DFT results

ScZrSbTe in Pmma by r2SCAN+rVV10 => shear modulus 42 GPa, E 108 GPa